DFT results

CoIrNi2Si8 (C2/m); DFT (PBE) (remark: doubtful: it includes the strain energy of another functional's geometry); energy of mixing from CoNiSi4 and IrNiSi4 in the R-3m structure 0.087 meV/atom
orthorhombic Ag2BiK4Sb (Amm2); r2SCAN+rVV10; calculated band gap 1.29 eV
NiP3Si2, slab model of the (010) surface, thickness t ≈ 11 Å (ordered-cell indices), Sb substitution at the outermost P sites; rev-vdW-DF2; density of states within about 0.2 eV of the Fermi level 0.427 states/eV per atom
rhombohedral Ge2PbSn (R3m); PET-OMAD-S (machine-learned potential); volume 30.1 Å³ per atom
chalcopyrite Ga0.5Al0.5P(1 1 0), film 5.8 angstroms in thickness; DFT (PBEsol); ionization potential 5.58 eV
tetragonal Al2CoNi(1 1 0) (P4/mmm), film 6.1 angstroms in thickness; DFT-LDA (remark: doubtful: it includes the strain energy of another functional's geometry); surface energy 2.15 J/m²
rock-salt SbSn(0 0 1) (Fm-3m), film 9.1 angstroms in thickness; SevenNet-l3i5 (machine-learned potential); surface energy 0.27 J/m²
monoclinic SnCN2H5IBr2 (Pm); DFT-LDA; hole mass (harmonic mean over directions) 0.153 m_e
Hf2Te3S3 (Pm); r2SCAN+D3(BJ)-ATM (remark: doubtful: it includes the strain energy of another functional's geometry); formation energy -1.04 eV per atom
monoclinic ordered In0.5Ga0.5N(0 1 0) (Cm), film 5.0 angstroms in thickness; PW91; electron affinity 4.58 eV
tetragonal MoNW(1 1 0) (I41md), film 7.5 angstroms in thickness; DFT-LDA; work function 4.57 eV
tetragonal BaO3Ti, neutral Ba vacancy, relative to the pure elements, supercell of 40 atoms; PW91 (remark: doubtful: it includes the strain energy of another functional's geometry); formation energy 8.94 eV